[HSE06] tetragonal Cu2HgSiS4 (No. 121), at 2 GPa: atomic volume = 19.0 Å³ per atom